Simulation summary

When an ordered monolayer of the thiol C18H38S (R-SH → RS* + ½ H2, R = octadecyl) on (111) face of bare copper is calculated with optB88-vdW on rev-vdW-DF2 geometries (remark: not checked against measurements; without the metal adatoms that real thiolates bind; a small difference, which magnifies errors), the reaction energy per added molecule (on going from 3.64 to 4.55 per nm², negative if favourable) is -3.1 eV and the reaction energy per added molecule (on going from 4.55 to 5.21 per nm², negative if favourable) is -3.3 eV.